We ran TASK on BaSrMg2O8 [C2] (2 + 2 superlattice) and found that its hole mass (harmonic mean over directions) is 2.536 m_e.

When a 2D form of VSe2H (bilayer, parallel stacking, Se over V) is calculated with rVV10, the ionization potential is 5.63 eV.

When CoVS3 [P21/m] is calculated with r2SCAN, the energy of formation is -0.82 eV per atom.

In experiments on VO2 (P21/c), the band gap is 0.6 eV. When rutile VO2 [P42/mnm] is calculated with optB86b-vdW+SOC, the calculated band gap is 0.00 eV.

When Ti10VCr [P-62m] (superlattice period 1 + 1) is calculated with SevenNet-0 (machine-learned potential), the shear modulus (Hill average) is 16.59 GPa, the Young's modulus (Hill average) is 47.54 GPa, the elastic constant C11 is 135.8 GPa, the elastic constant C12 is 115.4 GPa, the elastic constant C13 is 100.8 GPa and the elastic constant C33 is 157.1 GPa.

When ZrTiS2 [Pmma] (superlattice period 1 + 1) is calculated with WC, the density of states within about 0.4 eV of the Fermi level is 0.540 states/eV per atom.

We ran rMS-RPBEl on Ti6SnPb [F4_132] (superlattice period 2 + 2) and found that its density of states within about 0.4 eV of the Fermi level is 1.352 states/eV per atom.

When PtCu3 [Pm-3m] is calculated with vdW-DF2, the density of states within about 0.4 eV of the Fermi level is 0.420 states/eV per atom.